Computed values

According to r²SCAN+rVV10, the TaP(001)/MgGeN₂(100) interface has a shortest distance across the interface of 1.98 Å and an interface dipole barrier of 0.90 eV. At the r²SCAN+rVV10 level, the ZrPtGe(001)/Ba₃P₁₄(011) interface shows a shortest distance across the interface of 2.30 Å and an interface dipole barrier of 0.75 eV. At the r²SCAN+rVV10 level, Pm-3m TiRu(100) on R-3m KPrTe2(10-14) shows a shortest distance across the interface of 2.59 Å and an interface dipole barrier of 0.37 eV. According to r²SCAN+rVV10, the MgO(100)/Ba₂In₂O₅(100) interface has a shortest distance across the interface of 1.96 Å. According to r²SCAN+rVV10, Cmcm Pd3S(110) on Pnma PrScO3(100) has a shortest distance across the interface of 2.05 Å and an interface dipole barrier of 0.61 eV. At the r²SCAN+rVV10 level, the hexagonal C(0001)/RbDyS₂(10-14) interface shows a shortest distance across the interface of 3.44 Å and an interface dipole barrier of -0.19 eV. According to r²SCAN+rVV10, the YCo₅(0001)/SiO₂(101) [I-42d] interface has a shortest distance across the interface of 1.98 Å. At the r²SCAN+rVV10 level, the Hf₃AlN(001)/CdCl₂(0001) interface shows a shortest distance across the interface of 2.58 Å and an interface dipole barrier of -0.91 eV.